DFT results

crystal & space group & case & functional & remark & result \\
\hline
Pt3Se4Te2 & Cm & under 4.5 GPa & rev-vdW-DF2 & - & DOS within ~0.2 eV of EF 0.343 states/eV per atom \\
CaAuGa6 & P4/mmm & - & rVV10 & - & DOS within ~0.2 eV of EF 0.330 states/eV per atom \\
Ca2Fe2Cu & Immm & - & DFT-r2SCAN & not the ground state & DOS within ~0.2 eV of EF 0.553 states/eV per atom; spin polarization near EF -20.44 %; isotropic shear modulus μ (Hill approximation) 29.22 GPa; VRH Young's modulus 71.89 GPa; maximum site-projected spin moment 2.775 μB; νH 0.230 \\
Co4Ni3Ga & I4/mmm & in the Pt4Ni3Ga lattice & MS-PBEl & - & DOS within ~0.2 eV of EF 0.949 states/eV per atom; spin polarization near EF -59.92 %; maximum site-projected spin moment 1.798 μB \\
La3Zn2In4 & C2/m & - & vdW-DF2 & - & DOS within ~0.2 eV of EF 0.722 states/eV per atom \\
Ti2InSi & P4/mmm & - & AM05 & - & DOS within ~0.2 eV of EF 0.598 states/eV per atom; mean Fermi velocity ⟨vF⟩ 3.294 10⁵ m/s \\
TaW5Mo4 & P4/mmm & - & DFT-PBEsol & doubtful & DOS within ~0.2 eV of EF 0.564 states/eV per atom \\
Fe6GaTl & P4/mmm & (001) biaxial strain, ε = -1.5% & DFT-r2SCAN & - & DOS within ~0.2 eV of EF 0.535 states/eV per atom; spin polarization near EF -34.70 %; maximum site-projected spin moment 2.701 μB; orbital magnetic moment of the most magnetic element 0.058 μB; energy relative to the unstrained structure 2.749 meV/atom; average in-plane stress (tensile positive) -2.191 GPa \\
SnSi5C2 & Pmm2 & +1.8% shear strain between [010] and [100] & GFN1-xTB (tight binding) & doubtful: it relaxed to a cell whose proportions differ from the given one's by over 8% & DOS within ~0.2 eV of EF 0.400 states/eV per atom; energy relative to the unstrained structure 1.621 meV/atom; shear stress component 1.947 GPa \\
Ti4AlC2S & P-6m2 & - & AM05 & - & DOS within ~0.2 eV of EF 0.287 states/eV per atom \\
Y2MnNi4Sb3 & P-4m2 & - & DFT (LDA) & - & DOS within ~0.2 eV of EF 0.653 states/eV per atom; spin polarization near EF -2.84 %; maximum site-projected spin moment 3.202 μB \\
Co4PtPd2Ni3 & P4mm & under 20 GPa & DFT-HSE06 & doubtful: the run may have ended in a false, metastable or unconverged electronic or spin state & DOS within ~0.2 eV of EF 0.489 states/eV per atom; spin polarization near EF -53.63 %; maximum site-projected spin moment 2.171 μB \\
CuAl6 & C2/m & - & LDA (VWN) & - & DOS within ~0.2 eV of EF 0.353 states/eV per atom \\
Ba2PtNi3 & R-3m & uniaxially strained by +2% along [0001], zero transverse strain & DFT-PBEsol & - & DOS within ~0.2 eV of EF 0.533 states/eV per atom; energy relative to the unstrained structure 3.155 meV/atom; applied uniaxial stress (σ > 0 for tension) 2.646 GPa \\
Cd4PbTe5 & R-3m & at 4.5 GPa & DFT-r2SCAN & doubtful & DOS within ~0.2 eV of EF 0.200 states/eV per atom \\
YIrP & P-6m2 & - & WC & - & DOS within ~0.2 eV of EF 0.671 states/eV per atom; mean Fermi velocity ⟨vF⟩ 4.751 10⁵ m/s \\